DFT results

| Formula | Theory | Result |
|---|---|---|
| Σ = 3 (111) boundary in copper with one S_Cu (large-volume site) and one vacancy V_Cu (small-volume site) per 7× cell | PET-MAD (a learned potential) | segregation energy normalized by the number of defects -0.23 eV; GB energy 0.322 J/m2; grain boundary expansion 0.570 angstrom |
| Σ27(115) grain boundary in Cu with C in hole 1 and C for its roomy atom and its tight atom taken out | r2SCAN (relaxing) | segregation energy normalized by the number of defects -1.45 eV; GB energy -2.27 J/m2; grain boundary expansion 0.955 angstrom; specific GB resistivity γ 0.7634 fΩ m² |